- (101) face of α-cristobalite (SiO2) bearing 4.9 single silanols (≡Si–OH) per square nanometre, reaction O-B(OEt)2* + H2O → O-B(OH)(OEt)* + EtOH (co-reactant's ligand exchange; following O-H* + B(OEt)3 → O-B(OEt)2* + EtOH; the grafted B is bonded to one O of the surface), 1.63 nm² surface cell: transition-state theory on HSE06-D3(BJ)//r2SCAN+rVV10 with a CCSD(T) cluster correction (remark: r2SCAN+rVV10 missed its lab check on barriers; the products lie above the transition state) log10(k/s⁻¹) from the adsorbed state at 300 °C 5.0, log10(k/s⁻¹) from the adsorbed state at 400 °C 6.0
- monoclinic HfO2(001) after amination, with bridge-bonded NH2 at 3.8 nm⁻² and bridge-bonded OH at 3.8 nm⁻², intact adsorbed HfCl4, at a coverage of 0.95/nm²: r2SCAN on r2SCAN+rVV10 geometries (remark: the surface is metastable, as it has a lower form) adsorbate-induced vacuum level shift relative to the adsorbate-free surface 1.53 eV